Calculated properties

Crystal & Space group & System & Functional & out-of-plane displacement of outer gold atoms (positive away from the slab centre) [Å] \\
\hline
BaAu2SbAs & P21/m, No. 11 & (001) face, terminated by half a plane of Au over Sb & r²SCAN+rVV10 & -0.68 \\